Simulation summary

rhombohedral LaLuO3 [R-3], (0001) face by r2SCAN -> γ_surf 0.88 J m-2
tetragonal CaLi2O4Si [I-42m], (001) face by r2SCAN -> γ_surf 1.03 J m-2
hexagonal GdLiSn [P63mc], (10-11) face by r2SCAN -> γ_surf 1.05 J m-2
TlBa6Lu2Ta3O18 [I4/m], (100) surface by r2SCAN -> γ_surf 1.23 J m-2
monoclinic AlN6Pa2Ta [P21/c], (110) face by r2SCAN -> γ_surf 1.61 J m-2
cubic SbTc2V [Fm-3m], (100) face by r2SCAN+rVV10 -> γ_surf 2.55 J m-2
KBi3O3SIF [P21/m], (102) surface by r2SCAN+rVV10 -> γ_surf 0.57 J m-2
tetragonal IPSe2Zn4 [I-42m], (101) face by r2SCAN (remark: may be polar) -> γ_surf 0.50 J m-2
S-phase Al2CuMg, (112) face by r2SCAN -> γ_surf 1.14 J m-2
monoclinic N10O6Re4Si5Zn3 [Pm], (010) face by PBEsol (remark: may be polar) -> γ_surf 2.11 J m-2
η-N3Ta2 [Pnma], (201) face by r2SCAN -> γ_surf 2.09 J m-2
FeCo2B [Pnma], (021) surface by r2SCAN -> γ_surf 2.74 J m-2